First-principles data

When C12H12ClCuN4O4S4 in P-1 is calculated with r2SCAN+rVV10, the computed min. direct gap is 2.21 eV.
When Sc8Ag2In in C2/m is calculated with r²SCAN, the avg. Bader charge (Sc) is 0.99 e, the avg. Bader charge (Ag) is -2.61 e and the avg. Bader charge (In) is -2.43 e.
When KMgNpCl6 in P-31c is calculated with r2SCAN+U, the mean atomic volume is 30.6 A^3/atom.
When Er5Au2Sb in I4/mcm is calculated with r²SCAN, the elastic constant C11 is 107 GPa, the elastic constant C12 is 57.9 GPa, the elastic constant C13 is 59.7 GPa, the elastic constant C33 is 97.6 GPa, the elastic constant C44 is 45.5 GPa and the elastic constant C66 is 19.9 GPa.
When CrMnPd4Ga2 in P4/mmm is calculated with r²SCAN, the nearest-neighbour Mn–Pd distance is 2.68 Å, the nearest-neighbour Pd–Ga distance is 2.68 Å and the nearest-neighbour Cr–Pd distance is 2.71 Å.
We ran r²SCAN on Fe4ZnGe in C2/m and found that its Fe 3d PDOS at EF (states/eV/Fe atom) is 0.28, its Zn 3d PDOS at EF (states/eV/Zn atom) is 0.010, its Ge 4s PDOS at EF (states/eV/Ge atom) is 0.042 and its Ge 4p PDOS at EF (states/eV/Ge atom) is 0.24.
We ran r²SCAN on Sr2PdGa3Sn4 in P-4m2 and found that its bare Drude plasma energy is 4.39 eV, its smallest eigenvalue of the unscreened plasma frequency tensor is 1.57 eV, its lowest volume plasmon energy Ep is 12.24 eV, its −Re(ε)/Im(ε) at a wavelength of 633 nm is 0.07, its solar energy absorption of an opaque layer is 37 % and its visible light transmittance of a 10 nm film is 21 %.
When ZrTiCo in P4/nmm is calculated with r²SCAN, the E_form is -0.20 eV per atom.